Computed values

With GGA-PBE, we obtain for a (010)-oriented surface of baddeleyite (zirconium(IV) oxide) (5.2 Å film) (remark: doubtful: it includes the strain energy of another functional's geometry) a surface energy γ of 2.37 J/m^2. In the lab, ZrO2 (monoclinic, P21/c) shows a mean surface energy of 2.9 J/m² (surface enthalpy, hydrated surface, averaged over facets, calorimetry on nanoparticles).